DFT results

mBEEF gives rhombohedral Hg₂Mg₃S₄Se (R3m, rhombohedral) (remark: doubtful: it includes the strain energy of another functional's geometry) a heat of formation of -1.02 eV per atom.